DFT results

CaScMg₂ in #123 | r2SCAN | occupation n_3d per Sc atom: 2.1 | band center ε_3d − EF of occupied Sc states: -0.90 eV
PdHfF₆ in #148 | r2SCAN | EFG Vzz (Hf): -2.82 ×10²¹ V/m² | Hf quadrupolar asymmetry parameter ηQ: 0.03 | modulus of the hafnium nuclear quadrupole coupling e²Qq/h: 230 MHz | frequency of the uppermost Hf NQR line: 49.3 MHz | EFG Vzz (F): 8.42 ×10²¹ V/m² | F quadrupolar asymmetry parameter ηQ: 0.19
GdNiSn in #62 | r2SCAN | occupation n_5d per Gd atom: 2.2 | band center ε_5d − EF of occupied Gd states: -2.31 eV | occupation n_4f per Gd atom: 7.1 | band center ε_4f − EF of occupied Gd states: -5.27 eV | occupation n_3d per Ni atom: 8.9 | band center ε_3d − EF of occupied Ni states: -1.65 eV
Na₃Pb₂NpS₆ in #12 | r2SCAN | magnitude of the Np spin magnetic moment with spin-orbit coupling: 2.22 μB